Simulation summary

amorphous InGaZnO4, metal with a share of the trapped electrons at interstitial H (charge -1; with two electrons trapped on metals)
functional: DFT-r2SCAN
remark: such values missed their lab check, which had only other elements; a learned potential made the glass; some sites may ionize in a larger cell; some sites aren't minima in HSE06; most sites include a lasting rearrangement of the glass; most sites are probably less stable than at charge +1
size of the quadrupole coupling C_Q of ¹¹⁵In (mean over 67 sites where that is In): 267 MHz
size of the quadrupole coupling C_Q of ¹¹⁵In (lowest of 67 sites where that is In): 126 MHz
size of the quadrupole coupling C_Q of ¹¹⁵In (highest of 67 sites where that is In): 476 MHz
scatter (1σ) of the size of the quadrupole coupling C_Q of ¹¹⁵In (over 67 sites where that is In): 83 MHz
size of the quadrupole coupling C_Q of ¹¹⁵In (mean over the 3 sites where it's bonded to 2 O): 327 MHz
size of the quadrupole coupling C_Q of ¹¹⁵In (mean over the 18 sites where it's bonded to 3 O): 303 MHz

In-Ga-Zn oxide (amorphous, 5:1:3 metal atomic ratio), metal atom (of those within 4 Å) whose 1s level changes most at an O vacancy (charge +2)
functional: DFT-r2SCAN
remark: such values missed their lab check, which had only other elements; a learned potential made the glass; some sites aren't minima in HSE06; some sites include a lasting rearrangement of the glass
size of the quadrupole coupling C_Q of ¹¹⁵In (mean over 10 sites where that is In): 278 MHz
size of the quadrupole coupling C_Q of ¹¹⁵In (lowest of 10 sites where that is In): 124 MHz
size of the quadrupole coupling C_Q of ¹¹⁵In (highest of 10 sites where that is In): 371 MHz
scatter (1σ) of the size of the quadrupole coupling C_Q of ¹¹⁵In (over 10 sites where that is In): 75 MHz

indium gallium oxide (amorphous, 1 In per 1 Ga), metal atom (of those within 4 Å) whose 1s level changes most at interstitial H (charge +1)
functional: HSE06 on r²SCAN geometries
remark: such values missed their lab check, which had only other elements; a learned potential made the glass; some sites include a lasting rearrangement of the glass
size of the quadrupole coupling C_Q of ¹¹⁵In (mean over 10 sites where that is In): 273 MHz
size of the quadrupole coupling C_Q of ¹¹⁵In (lowest of 10 sites where that is In): 164 MHz
size of the quadrupole coupling C_Q of ¹¹⁵In (highest of 10 sites where that is In): 362 MHz
scatter (1σ) of the size of the quadrupole coupling C_Q of ¹¹⁵In (over 10 sites where that is In): 61 MHz

indium zinc oxide (amorphous, 5 In per 1 Zn), nearest metal to an H on metal at interstitial H (charge -1)
functional: DFT-r2SCAN
remark: such values missed their lab check, which had only other elements; a learned potential made the glass; some sites include a lasting rearrangement of the glass; most sites probably have a lower form
size of the quadrupole coupling C_Q of ¹¹⁵In (mean over 7 sites where that is In): 162 MHz
size of the quadrupole coupling C_Q of ¹¹⁵In (lowest of 7 sites where that is In): 80 MHz
size of the quadrupole coupling C_Q of ¹¹⁵In (highest of 7 sites where that is In): 217 MHz
scatter (1σ) of the size of the quadrupole coupling C_Q of ¹¹⁵In (over 7 sites where that is In): 49 MHz
size of the quadrupole coupling C_Q of ¹¹⁵In (mean over the 3 sites where it's bonded to 4 O and 1 H): 154 MHz
size of the quadrupole coupling C_Q of ¹¹⁵In (mean over the 4 sites where it's bonded to 5 O and 1 H): 167 MHz

amorphous In2O3, metal with a share of the trapped electrons at interstitial H (charge -1; with two electrons trapped on metals)
functional: HSE06 on r²SCAN geometries
remark: such values missed their lab check, which had only other elements; a learned potential made the glass; most sites may ionize in a larger cell; some sites aren't minima in HSE06; most sites include a lasting rearrangement of the glass; most sites are probably less stable than at charge +1
size of the quadrupole coupling C_Q of ¹¹⁵In (mean over 29 sites where that is In): 236 MHz
size of the quadrupole coupling C_Q of ¹¹⁵In (lowest of 29 sites where that is In): 64 MHz
size of the quadrupole coupling C_Q of ¹¹⁵In (highest of 29 sites where that is In): 382 MHz
scatter (1σ) of the size of the quadrupole coupling C_Q of ¹¹⁵In (over 29 sites where that is In): 81 MHz
size of the quadrupole coupling C_Q of ¹¹⁵In (mean over the 4 sites where it's bonded to 3 O): 262 MHz
size of the quadrupole coupling C_Q of ¹¹⁵In (mean over the 20 sites where it's bonded to 4 O): 246 MHz

In-Ga-Zn oxide (amorphous, 3:1:1 metal atomic ratio), metal with a share of the trapped electrons at an O vacancy holding one H (charge -1; with two electrons trapped on metals)
functional: DFT-r2SCAN
remark: such values missed their lab check, which had only other elements; a learned potential made the glass; most sites may ionize in a larger cell; some sites include a lasting rearrangement of the glass; most sites are probably less stable than at charge +1
size of the quadrupole coupling C_Q of ¹¹⁵In (mean over 10 sites where that is In): 248 MHz
size of the quadrupole coupling C_Q of ¹¹⁵In (lowest of 10 sites where that is In): 170 MHz
size of the quadrupole coupling C_Q of ¹¹⁵In (highest of 10 sites where that is In): 326 MHz
scatter (1σ) of the size of the quadrupole coupling C_Q of ¹¹⁵In (over 10 sites where that is In): 49 MHz

In-Ga-Zn oxide (amorphous, 4:2:3 metal atomic ratio), metal with a share of the trapped electrons at an O vacancy holding one H (charge -1; with two electrons trapped on metals)
functional: DFT-r2SCAN
remark: such values missed their lab check, which had only other elements; a learned potential made the glass; most sites may ionize in a larger cell; some sites include a lasting rearrangement of the glass; most sites are probably less stable than at charge +1
size of the quadrupole coupling C_Q of ¹¹⁵In (mean over the 7 sites where it's bonded to 4 O): 234 MHz

In-Ga-Zn oxide (amorphous, 2:3:1 metal atomic ratio), metal with a share of the trapped electrons at an O vacancy (charge 0)
functional: HSE06 on r²SCAN geometries
remark: such values missed their lab check, which had only other elements; a learned potential made the glass; some sites may ionize in a larger cell
size of the quadrupole coupling C_Q of ¹¹⁵In (mean over 5 sites where that is In): 267 MHz
size of the quadrupole coupling C_Q of ¹¹⁵In (lowest of 5 sites where that is In): 105 MHz
size of the quadrupole coupling C_Q of ¹¹⁵In (highest of 5 sites where that is In): 355 MHz
scatter (1σ) of the size of the quadrupole coupling C_Q of ¹¹⁵In (over 5 sites where that is In): 96 MHz